DFT results

bilayer of GaSe-type GaInSe2 (Se-Ga-In-Se from the bottom) on GaSe-type GaInSe2 (Se-In-Ga-Se from the bottom) with its upper layer shifted 1/6 of the cell's long diagonal from AbbA AccA stacking, sites lettered from the bottom, anions in capitals, AbbA BaaB is at 1/3 / r2SCAN+rVV10 (remark: not checked against measurements) / ΔE w.r.t. AbbA BaaB stacking: 48.40 meV per unit cell / interlayer distance between facing atomic planes: 3.649 Å
antiparallel bilayer of GaSe-type InS with its upper layer shifted 5/6 of the cell's long diagonal from AbbA AccA stacking, sites lettered from the bottom, anions in capitals, AbbA BaaB is at 1/3 / r2SCAN+rVV10 (remark: not checked against measurements) / ΔE w.r.t. AbbA BaaB stacking: 57.10 meV per unit cell / interlayer distance between facing atomic planes: 3.447 Å
a bilayer of GaSe-type In2SSe (S-In-In-Se from the bottom) on InSe in AbbA CbbC stacking, sites lettered from the bottom, anions in capitals, strained to a common lattice / r2SCAN+rVV10 (remark: not checked against measurements) / ΔE w.r.t. AbbA BaaB stacking: 2.02 meV per unit cell / interlayer distance between facing atomic planes: 3.022 Å / electrostatic potential difference (vacuum above minus vacuum below): 137.8 mV / rigid-layer shear (C) mode frequency: 14.0 1/cm / rigid-layer breathing mode frequency: 22.7 1/cm / electron transfer from the bottom layer to the top layer: 0.84 ×10¹² cm⁻²